Task: estimate the r2SCAN+rVV10 result for the reaction SiHCl(g) → SiHCl* (addition to dangling bonds; the Si atom bridges the two sites) at the two atoms of one dimer (bare Si and bare Si) on otherwise Cl-covered Si(001)-2×1 (2.36 nm² cell).
Answer: length of the new Si-Si bond in the product (shorter of two) 2.32 Å and length of the new Si-Si bond in the product (longer of two) 2.32 Å